Calculated properties

With PBEsol ΔSCF on r2SCAN+rVV10 geometries, we obtain for a C atom (bonded to 3 C, and to Mo of the surface) of intact adsorbed Ru(EtCp)2 on clean Mo(110) (surface concentration Γ = 0.89 nm⁻²) (remark: its lab check passed, but had no case like this; partly dissociated, with a bond stretched by over 18%) a core-level C 1s binding energy (from the Fermi level, calibrated to one measured line) of 284.71 eV.
With r2SCAN meta-GGA, we obtain for migration of the oxygen interstitial in hafnium diboride (HfB2) in P6/mmm (rate-limiting transition state for 3D diffusion, O adjacent to 2 B) a Bader charge of O of -1.60 e and a Bader volume of O of 8.2 Å³.
With r2SCAN meta-GGA, we obtain for a regular Al–O bond near the Al2SiO5/GaN(0001) interface (1.4 Å into the amorphous Al2SiO5 from interface 1, the Ga face, (0001), of GaN against Al2SiO5, total charge 0, reaction: among the atoms of Al-O + HF, a step that breaks O-H, O-Al, O-Al, Al-F, Al-O and Al-F and forms O-H, Al-O, Al-F and Al-O) (remark: one path at one site in one model; an end point may not be fully relaxed; the path dips below its end; not checked against measurements) an energy of the final state relative to the neutral site alone and HF in the gas of 0.61 eV.
Calculations on a Zn atom (bonded to 4 O; 3.41 Å from the defect) at an O vacancy holding two H (charge 0; as two H on metals; the missing O was bonded to 2 Ga and 1 Zn; nearest metals Ga at 1.8 Å, Ga at 2.1 Å, Zn at 2.1 Å, Ga at 3.5 Å and Zn at 3.7 Å) in a-GaZnO (Ga:Zn = 1:1) with r2SCAN meta-GGA (remark: such values missed their lab check; a learned potential made the glass) yield a quadrupole coupling C_Q of ⁶⁷Zn of 16.2 MHz and a field-gradient asymmetry η of 0.07.
Calculations on gaseous InH2Et (name: ethyldihydridoindium) with binary-encounter-Bethe (BEB) theory on G0W0 levels//ωB97X-D3(BJ) (remark: not checked against measurements) yield an electron-impact ionization rate coefficient (Maxwellian electrons, kT = 2 eV) of 3.5e-16 m³/s, an electron-impact ionization rate coefficient (Maxwellian electrons, kT = 3 eV) of 2.7e-15 m³/s, an electron-impact ionization rate coefficient (Maxwellian electrons, kT = 5 eV) of 1.7e-14 m³/s and an electron-impact ionization rate coefficient (Maxwellian electrons, kT = 10 eV) of 8.4e-14 m³/s.
Calculations on the gas-phase ligand exchange AlH(CH3)2 + BBr3 → AlH(CH3)Br + BBr2CH3 with ωB97X-D3(BJ) yield a Al-C distance (reacting bond in the first reactant) of 1.95 Å, a Al-C Mayer bond order (reacting bond in the first reactant) of 1.06, a Hirshfeld charge on the Al in the first reactant of 0.55 e, a B-Br distance (reacting bond in the second reactant) of 1.89 Å, a B-Br Mayer bond order (reacting bond in the second reactant) of 1.38 and a Hirshfeld charge on the B in the second reactant of 0.09 e.
Calculations on polar o-Hf0.75Zr0.25O2 with 12.5% of the cations replaced by Y and 3.12% of the O sites left vacant as compensation (unstressed, disorder represented by a single Hf21Zr7Y4O62 quasirandom cell) with r2SCAN+rVV10 (remark: not checked against measurements) yield a Hill bulk modulus of 212 GPa and a Hill shear modulus of 93 GPa.
With r2SCAN+rVV10, we obtain for monolayer NbOBr2 (NbOI2 type) (at +2% strain along the metal-oxygen chain axis with the other axis held, uniform polarization reversal at fixed lattice, s is the path length over all atoms) (remark: not checked against measurements) a polar displacement of the metals along the metal-oxygen chain axis at s = 0.07 Å of 0.17 Å, a polar displacement of the metals along the metal-oxygen chain axis at s = 0.13 Å of 0.14 Å, a polar displacement of the metals along the metal-oxygen chain axis at s = 0.21 Å of 0.09 Å, a polar displacement of the metals along the metal-oxygen chain axis at s = 0.3 Å of 0.02 Å and a polar displacement of the metals along the metal-oxygen chain axis at s = 0.4 Å of 0.00 Å.
With PBEsol ΔSCF on r2SCAN+rVV10 geometries, we obtain for a Hf atom (in C8H20HfN2; bonded to 2 N, and to 2 O of the surface) of the adsorbed product of the step O-Hf(NEt2)3* + H → O-Hf(NEt2)2* + HNEt2 (earlier: Hf(NEt2)4 binds at O-H and loses NEt2 as HNEt2) on SiO2(101) (α-cristobalite, single SiOH: 4.9 nm⁻²) (surface concentration Γ = 0.61 nm⁻²) (remark: its lab check passed, but had no case like this; its calibration, in a metal, may not carry over; the product may have lower forms; about the mean of a spin-split line; less sure for a transition metal in a compound) a core-level Hf 4f7/2 binding energy (from the vacuum level of the adsorbate-free surface, calibrated to one measured line) of 20.33 eV.
With harmonic transition-state theory on r2SCAN+rVV10//rev-vdW-DF2, we obtain for the reaction Al(CH3)3* → Al(CH3)2* + CH3* on Rh(111) precovered with 1.3 hfac per nm² (1.57 nm² cell, hfac: hexafluoroacetylacetonate) (remark: the same calculation in rev-vdW-DF2 missed its lab check on clean surfaces' barriers; the slab's lower magnetic state isn't used; may be too fast, as any rise to the separated fragments isn't counted) a log10 of the reaction probability per collision from the gas (300 °C, if the layer doesn't block it) of 0.0.
With RPBE + harmonic transition-state theory on rescaled r2SCAN geometries and vibrations, we obtain for migration of the helium interstitial in cobalt aluminide (CoAl) in Pm-3m (remark: not checked against measurements; run without spin, though r2SCAN would give the crystal moments; the barrier differs much at the rougher settings that chose the path; most of the impurity would be trapped at vacancies, so a measured diffusivity would be lower) a log10 of the diffusivity in m²/s (100 °C) of -8.8, a log10 of the diffusivity in m²/s (400 °C) of -7.5, a log10 of the diffusivity in m²/s (800 °C) of -7.0, an activation energy of diffusion (Arrhenius slope at 400 °C) of 0.21 eV and a log10 of the diffusion prefactor D0 in m²/s (400 °C) of -6.0.
Calculations on the aqueous conversion of [Au(SO4)(OH)(H2O)2] (square planar, singlet, ligand bound by 1 sulfuryl O) to [Au(HSO4)(OH)2(H2O)] (square planar, singlet, ligand bound by 1 sulfuryl O, protonated at sulfuryl O) (balanced by liquid water; ligand, in any protonation state: sulfate) with ωB97M-V/SMD//B3LYP-D4 with no outer waters (remark: not checked against measurements) yield a standard Gibbs energy change at 25 °C of -3.7 kJ/mol.